DFT results

Task: estimate the PBE+D3(BJ) result for a (10-11)-oriented rhombohedral GaAlO3 surface in R-3, no. 148 (8.1 Å film).
Answer: ionization energy 7.2 eV

Q: What does GGA-PBEsol give for rhombohedral CdSnP2 in R3m, no. 160?
A: The formation energy is 0.0 eV/atom.
In experiments on CdSnP2 (I-42d), the formation enthalpy is -89.8 kJ/mol.

Task: estimate the PW91 result for monoclinic Fe3Co2Pt in P2/m, no. 10.
Answer: density of states within about 0.4 eV of the Fermi level 0.895 states/eV per atom, spin polarisation near the Fermi level -66.76 % and largest spin moment on one atom 2.909 μB

Q: What does PET-OMat-S (machine-learned potential) give for orthorhombic KMnFeAs2 in Cmme, no. 67?
A: The formation energy is -0.3 eV/atom.

Task: estimate the revPBE+D3(BJ) result for MgZnO2 in P4/mmm.
Answer: energy of mixing from MgO and ZnO in the Fm-3m structure -3.195 meV/atom

Task: estimate the vdW-DF-cx result for Au3TaS2Te2 in Cmm2 (under -0.8% of biaxial strain in the (010) plane (on the ordered crystal's own axes)).
Answer: calculated widest gap near the Fermi level 0.692 eV and calculated gap between filled and empty levels 0.692 eV

Task: estimate the GGA-PBE result for the (010) surface of marcasite-type RuTe2 in Pnnm (6.4 Å film).
Answer: ionization energy 4.7 eV

Task: estimate the RPBE result for a (11-20)-oriented trigonal ordered In0.5Al0.5YN2 surface in P3m1, no. 156 (7.2 Å film) (remark: doubtful: it includes the strain energy of another functional's geometry).
Answer: surface energy 0.9 J/m2